Simulation summary

ordered Cd0.2Zn0.8Se in I-4m2, In_Cd | HSE06 | (1+/0) charge transition level above the VBM: 2.09 eV | (1+/0) charge transition level below the CBM: 0.02 eV
monoclinic HfO2 in P2_1/c, (Ca_Hf + H_i) complex | PBE0 | (1-/3-) charge transition level above the VBM: 4.98 eV